Task: estimate the HLE16 result for Al8PAs7 (R3).
Answer: calculated width of the largest electronic gap close to E$_{F}$ 0.792 eV and calculated gap between the highest occupied and lowest unoccupied levels 0.792 eV

Q: What does rev-vdW-DF2 give for a neutral Ge vacancy (site 2 of 2) in Ti2Pt2GeSi (R3m) (48-atom cell) (remark: doubtful)?
A: The total spin moment per cell is 0.224 μB and the max. atomic spin moment m$_{s}$ is 0.040 μB.

Q: What does DFT (r2SCAN) give for a Ru substitutional on Rh in KSrRhH$_{6}$ (F$\bar{4}$3m) (substituted fraction x = 1/8) (remark: doubtful: the run may have ended in a false, metastable or unconverged electronic or spin state)?
A: The substitutional energy is 2.2 eV.

Task: estimate the DFT (PBEsol) result for a (100)-oriented CsGaH$_{4}$ surface (Pnma) (thickness t = 4.9 Å).
Answer: ionization potential 6.2 eV

Q: What does DD-r2SCANH give for a neutral F interstitial in CsNaPbF6 (P312) (27-atom cell)?
A: The calculated width of the largest electronic gap close to E$_{F}$ is 8.698 eV, the calculated gap between the highest occupied and lowest unoccupied levels is 8.698 eV, the total spin moment per cell is 1 μB and the max. atomic spin moment m$_{s}$ is 0.538 μB.

Task: estimate the DFT (r2SCAN) result for a (100)-oriented double perovskite Sr$_{2}$CuWO$_{6}$ surface (thickness t = 10.7 Å).
Answer: mean nearest-neighbor separation 1.978 Å, slab thickness d between the centres of the outermost atoms 10.96 Å and shortest nearest-neighbor distance 1.750 Å

Task: estimate the DFT (PBEsol) result for β-Ti3Au (Pm-3n).
Answer: density of states N(E) averaged over approximately E$_{F}$ ± 0.4 eV 1.081 states/eV per atom

Q: What does DFT (r2SCAN) give for a (001) film of YScSb2 (about 8 Å thick ({110} on the underlying cubic axes))?
A: The calculated bandgap is 0.0 eV.

Q: What does AM05 give for TaCu$_{3}$ (P4/mmm)?
A: The density of states N(E) averaged over approximately E$_{F}$ ± 0.4 eV is 0.606 states/eV per atom.

Q: What does WC give for LuIrAl (P$\bar{6}$2m)?
A: The density of states N(E) averaged over approximately E$_{F}$ ± 0.4 eV is 0.604 states/eV per atom.

Q: What does DFT (r2SCAN) give for a Sb substitutional on Ti in AgCrTiS$_{4}$ (I2$_{1}$2$_{1}$2$_{1}$) (substituted fraction x = 1/4) (remark: doubtful)?
A: The total spin moment per cell is 11 μB.

Q: What does r2SCAN+rVV10 give for a sheet of rhombohedral CrCl3 (R-3) (1 layer)?
A: The ionization potential is 7.4 eV.